{"compound": "Sc2InS", "space_group": "R-3m", "system": "+3% uniaxial strain along [1-100], other dimensions held", "method": "DFT (LDA)", "density of states within about 0.2 eV of the Fermi level [states/eV per atom]": 0.493, "mean Fermi velocity [10⁵ m/s]": 3.976, "energy relative to the unstrained cell [meV/atom]": 8.080, "uniaxial stress, positive in tension [GPa]": 4.222}
{"compound": "CuZnAlSe3", "space_group": "Cm", "method": "DFT (r2SCAN)", "remark": "doubtful", "hole mass (harmonic mean over directions) [m_e]": 0.887}
{"compound": "Pb5SnTe6", "space_group": "C2/m, monoclinic", "method": "WC", "formation energy [eV per atom]": -0.37}
{"compound": "AgIn2F7", "space_group": "R-3m", "system": "-2.25% uniaxial strain along [0001], other dimensions held", "method": "hybrid DFT (HSE06)", "mean distance to the nearest neighbour [Å]": 2.171, "shortest distance from Ag to its first shell of neighbours [Å]": 2.491, "longest distance from Ag to its first shell of neighbours [Å]": 2.717}
{"compound": "M'-LuTaO4", "space_group": "P2/c", "method": "BEEF-vdW", "mean electron effective mass [electron masses]": 2.09}
{"compound": "MoRu6Co3", "space_group": "P3m1, trigonal", "method": "hybrid DFT (HSE06)", "net magnetic moment [μB per atom]": 0.67}
{"compound": "Mn2RuAuSb2", "space_group": "P-4m2, tetragonal", "system": "+1% uniaxial strain along [110]", "method": "DFT (LDA)", "density of states within about 0.2 eV of the Fermi level [states/eV per atom]": 0.455, "spin polarisation near the Fermi level [%]": 76.91, "largest spin moment on one atom [μB]": 3.509, "energy relative to the unstrained cell [meV/atom]": 0.409, "uniaxial stress, positive in tension [GPa]": 0.687}
{"compound": "BaLaTi2N5", "space_group": "P4/mmm, tetragonal", "method": "SevenNet-l3i5 (machine-learned potential)", "formation energy [eV per atom]": -1.12}